DFT results

With HSE06, we obtain for Na2Ga2OSe3 in C2 (uniaxial [010] strain of +1%) a calculated smallest direct gap of 3.001 eV.
With LDA, we obtain for Na2YAgI2Br4 in P1 an atomic volume of 30.7 Å^3/atom.
With HSE06, we obtain for Cd3MoN4 in Pmn21 a calculated electronic band gap of 2.45 eV.
With LDA, we obtain for KICl2 in R-3m an electron effective mass of 0.81 m0.